low-cristobalite SiO$_2$(101) (single-silanol coverage: 4.9 nm⁻²), band of the O-H stretch of weakly hydrogen-bonded OH bonded to Si (one mode per cell) at the reacting site before the step Y-O-H* + HfCl4 → Y-O-HfCl3* + HCl (earlier: YCp3 binds at O-H and loses Cp as CpH, then H2O replaces the grafted group's Cp with OH, releasing CpH (twice)), 1.6 nm² cell
functional: GGA-PBEsol
remark: such values missed their lab check in r2SCAN+rVV10; one OH had gained or lost an atom beforehand, which the equation doesn't show
harm. freq.: 3461 cm-1